Computed values

A neutral vacancy on the aluminum sublattice in Al3 Au1 Hf2 (R-3m) (24-atom cell, from the pure elements) was studied in PET-OMAD-S (machine-learned potential), where its formation energy E_f equals 2.11 eV.